Calculated properties

Within PET-MAD-S 1.6+D3(BJ) (machine-learned potential), B₃Al₅Sb₇As (R3m, No. 160) is found to have a ΔHf of 0.10 eV atom⁻¹.
ZnHg₃S₂Te₂ (P3m1, No. 156) was studied in SevenNet-l3i5+D3(BJ) (machine-learned potential), where its ΔHf equals -0.22 eV atom⁻¹.
Within DFT (r2SCAN), ordered W₀.₇₅Mo₀.₂₅O₃ (I4mm, No. 107) is found to have a ΔHf of -2.25 eV atom⁻¹.
Within DFT (PBEsol), SnMgCSe (Amm2, No. 38) is found to have a ΔHf of 0.14 eV atom⁻¹.